| crystal | space group | functional | largest local d moment surviving at long times in the paramagnet [μB] | maximum equal-time d-shell moment [μB] |
|---|---|---|---|---|
| Ta3W2Fe | P4/mmm | PBEsol+DMFT | 0.517 | 1.829 |